DFT results

Compound; Case; Functional; Remark; Total-energy difference (this phase minus rutile) [meV per formula unit]
anatase-type TiO2 with Ti-site co-doping by 1 Zn and 1 W per 16 formula units; lowest-energy config. found, stress σ = 0; PBEsol; "the same calculation in r2SCAN+rVV10 missed its lab check; these methods wrongly put other TiO2 phases below rutile"; -26.1